Computed values

## CuMnP in P4/nmm
r2SCAN+rVV10 results
ΔEf: -0.35 eV per atom

## B₄CrMn in P6̄m2
DFT (PBE) results
ΔEf: -0.30 eV per atom

## CuHfKS₃ in Cmcm
r2SCAN+rVV10 results
ΔEf: -1.49 eV per atom

## ZrPb8S in P3m1
r2SCAN meta-GGA results
ΔEf: -0.31 eV per atom